Simulation summary

ωB97M(2)//PBE0-D3(BJ) run on gas-phase reaction Al(CH3CH(CH3)O)Cl2 → AlHCl2 + CH3C(CH3)O (remark: the same calculation in ωB97M-V missed its lab check on main-group barriers; the saddle lies below the separated products) finished: activation enthalpy at 298 K (one step) = 121.8 kJ/mol
r2SCAN run on Al at the Σ19 (116)[1-10] symmetric tilt grain boundary in bcc Mo, substituting for Mo 1.9 Å from the boundary plane, one solute atom per 0.61 nm² (remark: this method missed its lab check) finished: segregation energy from a substitutional site in bulk Mo (negative if bound) = -0.11 eV
r2SCAN+rVV10//rev-vdW-DF2 run on Al(CH₃)₂(a) → Al(CH₃)(a) + CH₃(a) at the Al-terminated Al₃Ta(110) surface (remark: this method puts whole depositions too far uphill) finished: reaction energy (each species adsorbed separately) = 0.37 eV
r2SCAN run on O-site H (H_O) in a low-density amorphous InGaZnO₄ model (4.75 g/cm³), in the -1 charge state, where hydrogen bonds to zinc at 1.62 Å and indium at 1.93 and 2.22 Å and sits 2.50 Å from the nearest oxygen (remark: a learned potential made the glass; this method's wavenumbers just missed their lab check) finished: highest harmonic wavenumber of H = 1598 cm-1, Bader charge of H = -0.48 e